Simulation summary

4H-silicon carbide, B–Cl defect pair (B_{Si}–Cl_{C}), 4H polytype, charge -1, spin 1/2, on the hexagonal site of C and the quasi-cubic site of Si, about C1 symmetry, nucleus: C with 4 Si at 1.88 to 1.89 Å, 4.42 Å from the atom with the most spin by r2SCAN on HSE06 geometries (remark: in a test radical the isotropic part was over 25% off the all-electron value) -> ¹³C Fermi contact term a 23.6 MHz, anisotropic ¹³C HFC A_aniso (A∥ = A_iso + 2A_aniso) 1.48 MHz